Simulation summary

ordered Mg₀.₂Cd₀.₈Te in I4̄m2; r2SCAN+rVV10 and r2SCAN; maximum longitudinal piezoelectric stress coefficient 0.12 C m⁻²; maximum d33 over all directions 3.1 pC/N; maximum piezoelectric strain constant in shear 5.7 pC/N; abs(dh) 0.0 pC/N; piezoelectric voltage constant g33 maximized over crystal orientation 36.1 mV m/N; max. coupling kt² 0.2 %
monoclinic BIT; r²SCAN; maximum longitudinal piezoelectric stress coefficient 6.74 C m⁻²; maximum d33 over all directions 62.0 pC/N; maximum piezoelectric strain constant in shear 121 pC/N; abs(dh) 46.2 pC/N; piezoelectric voltage constant g33 maximized over crystal orientation 59.1 mV m/N; max. coupling kt² 35.1 %
CoLa₃O₆ in Cmc2₁; r2SCAN+U and HSE06; maximum longitudinal piezoelectric stress coefficient 0.38 C m⁻²; maximum d33 over all directions 2.0 pC/N; maximum piezoelectric strain constant in shear 2.8 pC/N; abs(dh) 3.4 pC/N; piezoelectric voltage constant g33 maximized over crystal orientation 12.7 mV m/N; max. coupling kt² 0.4 %
ordered Mg₀.₅Zn₀.₅Se in Pmn2₁; r2SCAN+rVV10 and r2SCAN; maximum longitudinal piezoelectric stress coefficient 0.30 C m⁻²; maximum d33 over all directions 5.1 pC/N; maximum piezoelectric strain constant in shear 7.7 pC/N; abs(dh) 0.1 pC/N; piezoelectric voltage constant g33 maximized over crystal orientation 67.7 mV m/N; max. coupling kt² 1.3 %
8H-SiC in P63mc; r²SCAN; maximum longitudinal piezoelectric stress coefficient 0.03 C m⁻²; maximum d33 over all directions 0.1 pC/N; maximum piezoelectric strain constant in shear 0.2 pC/N; abs(dh) 0.0 pC/N; piezoelectric voltage constant g33 maximized over crystal orientation 0.9 mV m/N; max. coupling kt² 0.0 %
SnZnCu₂SeS₃ in P1; r²SCAN; maximum longitudinal piezoelectric stress coefficient 0.20 C m⁻²; maximum d33 over all directions 2.3 pC/N; maximum piezoelectric strain constant in shear 4.2 pC/N; abs(dh) 0.5 pC/N; piezoelectric voltage constant g33 maximized over crystal orientation 20.3 mV m/N; max. coupling kt² 0.3 %
Ag₃SeO₄F in P4̄3m; r²SCAN; maximum longitudinal piezoelectric stress coefficient 0.76 C m⁻²; maximum d33 over all directions 48.5 pC/N; maximum piezoelectric strain constant in shear 84.0 pC/N; abs(dh) 0.0 pC/N; piezoelectric voltage constant g33 maximized over crystal orientation 355 mV m/N; max. coupling kt² 7.9 %
RbSc(SeO3)2 in P63mc; r²SCAN; maximum longitudinal piezoelectric stress coefficient 0.42 C m⁻²; maximum d33 over all directions 17.0 pC/N; maximum piezoelectric strain constant in shear 25.2 pC/N; abs(dh) 14.3 pC/N; piezoelectric voltage constant g33 maximized over crystal orientation 308 mV m/N; max. coupling kt² 11.1 %
aluminium selenide in Cc; r2SCAN+rVV10 and r2SCAN; maximum longitudinal piezoelectric stress coefficient 0.22 C m⁻²; maximum d33 over all directions 3.4 pC/N; maximum piezoelectric strain constant in shear 5.4 pC/N; abs(dh) 0.3 pC/N; piezoelectric voltage constant g33 maximized over crystal orientation 48.8 mV m/N; max. coupling kt² 0.9 %
lanthanum calcium borate in C2; r²SCAN; maximum longitudinal piezoelectric stress coefficient 0.42 C m⁻²; maximum d33 over all directions 4.9 pC/N; maximum piezoelectric strain constant in shear 10.5 pC/N; abs(dh) 2.4 pC/N; piezoelectric voltage constant g33 maximized over crystal orientation 62.1 mV m/N; max. coupling kt² 1.3 %
GaCuCl₄ in P4̄2c; r²SCAN; maximum longitudinal piezoelectric stress coefficient 0.10 C m⁻²; maximum d33 over all directions 5.4 pC/N; maximum piezoelectric strain constant in shear 14.7 pC/N; abs(dh) 0.0 pC/N; piezoelectric voltage constant g33 maximized over crystal orientation 121 mV m/N; max. coupling kt² 0.8 %
Bi₄Ni₄ZrHf₂ in I4̄2m; r²SCAN; maximum longitudinal piezoelectric stress coefficient 0.14 C m⁻²; maximum d33 over all directions 1.2 pC/N; maximum piezoelectric strain constant in shear 2.3 pC/N; abs(dh) 0.0 pC/N; piezoelectric voltage constant g33 maximized over crystal orientation 5.6 mV m/N; max. coupling kt² 0.0 %
ZnTiS₃O₁₂ in R3c; r²SCAN; maximum longitudinal piezoelectric stress coefficient 0.27 C m⁻²; maximum d33 over all directions 3.5 pC/N; maximum piezoelectric strain constant in shear 6.3 pC/N; abs(dh) 1.1 pC/N; piezoelectric voltage constant g33 maximized over crystal orientation 31.0 mV m/N; max. coupling kt² 0.6 %
TaY₃O₇ in C222₁; r²SCAN; maximum longitudinal piezoelectric stress coefficient 0.14 C m⁻²; maximum d33 over all directions 0.8 pC/N; maximum piezoelectric strain constant in shear 3.5 pC/N; abs(dh) 0.0 pC/N; piezoelectric voltage constant g33 maximized over crystal orientation 4.2 mV m/N; max. coupling kt² 0.0 %
Ca₄SbPO in I4mm; r²SCAN; maximum longitudinal piezoelectric stress coefficient 0.71 C m⁻²; maximum d33 over all directions 8.5 pC/N; maximum piezoelectric strain constant in shear 8.2 pC/N; abs(dh) 4.8 pC/N; piezoelectric voltage constant g33 maximized over crystal orientation 62.9 mV m/N; max. coupling kt² 3.9 %
cristobalite-type germanium oxide in P4₁2₁2; r²SCAN; maximum longitudinal piezoelectric stress coefficient 0.00 C m⁻²; maximum d33 over all directions 0.0 pC/N; maximum piezoelectric strain constant in shear 0.4 pC/N; abs(dh) 0.0 pC/N; piezoelectric voltage constant g33 maximized over crystal orientation 0.0 mV m/N; max. coupling kt² 0.0 %
SmBS₃ in Pna2₁; r²SCAN; maximum longitudinal piezoelectric stress coefficient 0.34 C m⁻²; maximum d33 over all directions 3.6 pC/N; maximum piezoelectric strain constant in shear 8.5 pC/N; abs(dh) 2.3 pC/N; piezoelectric voltage constant g33 maximized over crystal orientation 32.5 mV m/N; max. coupling kt² 1.0 %
Mo2Te3Se in P3m1; r2SCAN+rVV10 and r2SCAN; maximum longitudinal piezoelectric stress coefficient 0.19 C m⁻²; maximum d33 over all directions 4.2 pC/N; maximum piezoelectric strain constant in shear 3.3 pC/N; abs(dh) 4.0 pC/N; piezoelectric voltage constant g33 maximized over crystal orientation 55.5 mV m/N; max. coupling kt² 1.0 %
Nd2WO6 in P212121; r²SCAN; maximum longitudinal piezoelectric stress coefficient 0.20 C m⁻²; maximum d33 over all directions 1.8 pC/N; maximum piezoelectric strain constant in shear 11.2 pC/N; abs(dh) 0.0 pC/N; piezoelectric voltage constant g33 maximized over crystal orientation 11.0 mV m/N; max. coupling kt² 0.1 %
MnSn4Te5 in I4; r2SCAN+U+rVV10; maximum longitudinal piezoelectric stress coefficient 0.00 C m⁻²; maximum d33 over all directions 0.0 pC/N; maximum piezoelectric strain constant in shear 0.0 pC/N; abs(dh) 0.0 pC/N; piezoelectric voltage constant g33 maximized over crystal orientation 0.0 mV m/N; max. coupling kt² 0.0 %
La3AlVS7 in P63; r2SCAN and HSE06; maximum longitudinal piezoelectric stress coefficient 1.40 C m⁻²; maximum d33 over all directions 45.1 pC/N; maximum piezoelectric strain constant in shear 47.5 pC/N; abs(dh) 13.1 pC/N; piezoelectric voltage constant g33 maximized over crystal orientation 214 mV m/N; max. coupling kt² 17.2 %
Cu₃TeS₃F in R3m; r²SCAN; maximum longitudinal piezoelectric stress coefficient 0.32 C m⁻²; maximum d33 over all directions 8.3 pC/N; maximum piezoelectric strain constant in shear 19.9 pC/N; abs(dh) 1.7 pC/N; piezoelectric voltage constant g33 maximized over crystal orientation 66.0 mV m/N; max. coupling kt² 0.8 %
V₂ScAgO₇ in C2; r²SCAN; maximum longitudinal piezoelectric stress coefficient 0.34 C m⁻²; maximum d33 over all directions 6.9 pC/N; maximum piezoelectric strain constant in shear 18.6 pC/N; abs(dh) 1.2 pC/N; piezoelectric voltage constant g33 maximized over crystal orientation 65.0 mV m/N; max. coupling kt² 0.6 %
NiAsO₃ in P1; r2SCAN+U and HSE06; maximum longitudinal piezoelectric stress coefficient 1.27 C m⁻²; maximum d33 over all directions 12.7 pC/N; maximum piezoelectric strain constant in shear 19.6 pC/N; abs(dh) 4.4 pC/N; piezoelectric voltage constant g33 maximized over crystal orientation 112 mV m/N; max. coupling kt² 9.0 %